DFT results

Compound	Case	Theory	Remark	Initial-state In 1s binding-energy shift (relative to its element's mean in the defect-free film) [eV]	Initial-state In 1s binding-energy shift (relative to the same atom without the defect) [eV]
a-In-Zn-O (cation ratio In:Zn = 1:1)	In atom (bonded to 6 O; 2.80 Å from the defect) at interstitial H (charge -1; as H on metal; nearest metals Zn at 1.6 Å, Zn at 1.8 Å, In at 2.6 Å, In at 2.8 Å and Zn at 3.2 Å)	r2SCAN	not checked against measurements; a learned potential made the glass; usually not the lowest form at this charge; includes a lasting rearrangement of the glass; without the cell's charged background, about 0.2 eV higher per unit of positive charge; with the core hole its sign may differ	-0.51	0.12